{"formula": "solid Ba2(C9H19N4)4 (C9H19N4 has SMILES CC(=CC(C)=NN(C)C)[N-]N(C)C)", "case": "molecular crystal, space group P-1, 1 formula unit per primitive cell", "xc": "r2SCAN+rVV10//rev-vdW-DF2", "remark": "the same calculation in rev-vdW-DF2 missed its lab check on differences between like compounds; melting and decomposition are ignored; a very soft mode may overstate the entropy and pressure", "log10 of the vapor pressure in Pa (25 °C)": -13.5, "log10 of the vapor pressure in Pa (175 °C)": -1.8, "log10 of the vapor pressure in Pa (225 °C)": 0.5, "log10 of the vapor pressure in Pa (275 °C)": 2.4, "sublimation temperature at a vapor pressure of 1 Torr [K]": 540}